First-principles data

DFT-PBEsol predicts that La2CSe [R-3m] has an elastic stiffness coefficient c44 of 57.38 GPa, a Voigt-Reuss-Hill Poisson ratio ν_VRH of 0.271, a longitudinal wave velocity of the polycrystalline aggregate of 4.754 km/s, a polycrystalline transverse sound velocity of 2.663 km/s and a Θ_D (elastic) of 306.6 K.
MACE-MPA-0 (machine-learned potential) gives SrLa4Te5 [I4/mmm] an elastic stiffness coefficient c44 of 11.14 GPa and a Voigt-Reuss-Hill Poisson ratio ν_VRH of 0.296.